Simulation summary

DFT (r2SCAN) gives Y₂Pt₂In (space group P4/mbm) an energy of formation of -1.2 eV per atom.
r²SCAN+U gives Rb2NiF5 (space group P4/mmm) an energy of formation of -2.6 eV per atom.
DFT (r2SCAN) predicts that KCu₃Te₂ (space group P1̄) has an energy of formation of -0.4 eV per atom.
DFT (r2SCAN) gives GaTi₄N₃ (space group P6₃/mmc) an energy of formation of -1.7 eV per atom.
r²SCAN+rVV10 gives MgSnSeBr₂ (space group Cmcm) an energy of formation of -1.2 eV per atom.
DFT (r2SCAN) predicts that BaLaIn₂ (space group I4/mmm) has an energy of formation of -0.6 eV per atom.
r²SCAN+rVV10 gives CsLuInAsTe₂ (space group Cmcm) an energy of formation of -1.1 eV per atom.
DFT (r2SCAN) gives K₂PdI₄ (space group P4/mmm) an energy of formation of -1.1 eV per atom.
DFT (r2SCAN) gives Ru₂AlSi (space group Fm3̄m) an energy of formation of -0.8 eV per atom.
DFT (r2SCAN) gives CeB₂C (space group R3̄m) an energy of formation of -0.6 eV per atom.
DFT (r2SCAN) gives Ag2HgAl2Se5 (space group C2) an energy of formation of -0.6 eV per atom.
DFT (r2SCAN) gives CaCd₂In (space group Fm3̄m) an energy of formation of -0.3 eV per atom.